First-principles data

clean (111) surface of copper, surface Cu atom (bonded to 9 Cu, and to Si of the adsorbate; level with the adsorbate-free surface's top heavy atom) beside the adsorbed product of the step SiH4 → SiH3* + H*, coverage 1.14 per nm² / PBEsol ΔSCF on r2SCAN+rVV10 geometries (remark: its lab check passed, but had no case like this; the product may have lower forms) / core-level Cu 2p3/2 binding energy (from the Fermi level, calibrated to one measured line): 932.92 eV / core-level Cu 2p3/2 binding-energy shift (relative to the substrate's own line): 0.11 eV